DFT results

Q: What does HSE06 on r²SCAN geometries give for an O atom (neighbours Ga at 1.82 Å (which has 4 O), Zn at 1.97 Å (3 O), In at 2.09 Å (5 O); 2.41 Å from the defect) at an O vacancy (charge 0; the missing O was bonded to 1 In, 1 Ga and 1 Zn; nearest metals Zn at 1.7 Å, Ga at 1.7 Å, In at 2.5 Å, Ga at 2.6 Å and In at 2.9 Å) in InGaZnO4 with an amorphous structure (remark: such values missed their lab check; a learned potential made the glass; includes a lasting rearrangement of the glass)?
A: The quadrupole coupling C_Q of ¹⁷O is 5.64 MHz and the field-gradient asymmetry η is 0.35.